DFT results

When Cs1 O2 Sb1 (space group C2/c, No. 15) is calculated with r2SCAN meta-GGA, the volume is 24.1 Å³ per atom. We ran r²SCAN+U+rVV10 on F6 Pt1 S1 Ti1 (space group P21, No. 4) and found that its density is 5.05 g/cm³ and its energy above competing phases is 202 meV/atom. When C1 Hf2 O6 (space group P321, No. 150) is calculated with r2SCAN meta-GGA, the formation energy is -2.79 eV per atom. When Co4 Ge7 Mn4 (space group I4/mmm, No. 139) is calculated with r2SCAN meta-GGA, the volume is 13.7 Å³ per atom. We ran r2SCAN meta-GGA on Na1 Si2 W1 (space group P4/nmm, No. 129) and found that its density is 6.04 g/cm³, its energy above competing phases is 38 meV/atom, its cohesive energy is 4.79 eV/atom and its states at Fermi level is 0.22 per eV per atom. We ran r²SCAN+rVV10 on Br6 Po1 Ru1 (space group P1, No. 1) and found that its volume is 32.4 Å³ per atom. We ran a study of an altermagnet's splitting in HSE06 (with r²SCAN+U's k-mesh correction) on ordered CoI0.5Br1.5 (space group C2, No. 5) (remark: from a coarse k-mesh) and found that its mean altermagnetic splitting in HSE06 is 0.061 eV. When Mn4AlSnGe (space group P4/nmm) is calculated with r2SCAN meta-GGA, the largest atomic moment is 3.88 μB, the magnetisation is 0.00 T, the size of the spin polarisation at Fermi level is 27 % and the lead of parallel spins over the best other order is -148.9 meV per magnetic atom. We ran r2SCAN meta-GGA on As1 B1 Ge4 Mn6 Nb6 (space group P-62m, No. 189) and found that its bulk modulus is 160 GPa. We ran PBEsol+DMFT at 600 K with a fixed double counting, paramagnetic on Fe3 Si1 Ti2 (space group P63/mmc, No. 194) (double counting: fixed, bands: pbesol, kelvin: 600) and found that its paramagnet's gap by DMFT is 0.0 eV, its mass enhancement by DMFT is 2.00, its electronic heat capacity coefficient γ by DMFT, per formula unit is 65.9 mJ/(mol K²), its paramagnet's largest lasting local moment along one axis by DMFT is 0.75 μB and its largest instantaneous local moment along one axis by DMFT is 1.87 μB. We ran r2SCAN meta-GGA on a (001)-oriented surface of Al3 Cu1 Mn2 (space group C2/m, No. 12) and found that its work function is 4.66 eV. When a (10-11)-oriented surface of Al1 Ni4 Si3 (space group R3, No. 146) (no spin) is calculated with r2SCAN meta-GGA, the surface energy is 1.28 J/m². We ran r2SCAN meta-GGA on Cr2W2N3 (space group P-3m1) and found that its density is 11.84 g/cm³, its cohesive energy is 5.90 eV/atom and its states at Fermi level is 0.343 per eV per atom. When F6 Sc1 Y1 (space group Pmn21, No. 31) is calculated with r2SCAN meta-GGA, the magnetic moment is 0.00 μB per atom. We ran r²SCAN+U on ordered W0.5Mo0.5O2 (space group Cmmm, No. 65) and found that its largest atomic moment is 1.74 μB, its magnetisation is 0.66 T and its lead of parallel spins over the best other order is 18 meV per magnetic atom. We ran r2SCAN meta-GGA on Hf1 O5 Zn3 (space group P63/mmc, No. 194) and found that its calculated least direct gap is 1.45 eV.